formula & case & method & remark & result \\
\hline
interstitial H near the interface of Al2O3 on Ge(001) & 2.2 Å into the amorphous Al2O3 from interface 2, the lower (001) face of Ge against Al2O3, bonded to 1 O at charge +1, bonded to 1 O at charge -1 & HISS & one site in one model; the H stays a proton, with its electrons on the stack's own atoms; the same calculation in HSE06 missed its lab check & disproportionation energy U_eff for 2 D^q → D^(q+1) + D^(q−1), q = 0 -0.82 eV \\
interstitial H near the interface of pseudomorphic Si on Si0.75Ge0.25(001) & 2.7 Å into the Si0.75Ge0.25 from interface 1, bonded to 2 Si at charge +1, bonded to 1 Si at charge -1 & TASK & one site in one model; the same calculation in HSE06 missed its lab check & disproportionation energy U_eff for 2 D^q → D^(q+1) + D^(q−1), q = 0 -0.14 eV \\
N on O's site in amorphous In-Ga-Zn oxide (In:Ga:Zn = 5:1:3) & mean over sites & DD-PBE0 & a learned potential made the glass; not checked against measurements, and a related check on crystals missed; a single hole may be bound too weakly & correlation energy U -0.02 eV \\
Ga on Hf's site near the interface of amorphous HfO2 on amorphous InGaZn4O7 & 6.0 Å into the amorphous HfO2 from interface 2, at a site bonded to 6 O & HSE & one site in one model; involves a charge at which the stack's own anions bond to each other; a charge may be bound only by the small cell; this method missed its lab check & disproportionation energy U_eff for 2 D^q → D^(q+1) + D^(q−1), q = +1 2.14 eV; disproportionation energy U_eff for 2 D^q → D^(q+1) + D^(q−1), q = 0 -0.90 eV \\